First-principles data

otherwise hydrogen-covered silicon (110) face, band of the umbrella of SiH3 bonded to Si (one mode per cell) at the reacting site after the step SiH4(g) → SiH3* + H* (at two bonded surface atoms (bare Si and bare Si)), 1.3 nm² surface cell; rev-vdW-DF2 (remark: not checked against measurements; the product may have lower forms); infrared intensity (per cell, field normal to the surface) 96 km/mol
amorphous SiO2 surface model (OH coverage = 4.1 nm⁻²), band of the antisymmetric Hf-Cl stretch of Cl bonded to Hf (one mode per cell) at the reacting site before the step O-H* + O-HfCl3* → (O)2HfCl2* + HCl (earlier: HfCl4 binds at O-H and loses Cl as HCl), 1.5 nm² surface cell; PBEsol (remark: not checked against measurements; one small patch, and a learned potential made the glass; less sure, as it couples to atoms that were held; rough, from few k-points); infrared intensity (per cell, summed over both in-plane directions) 35 km/mol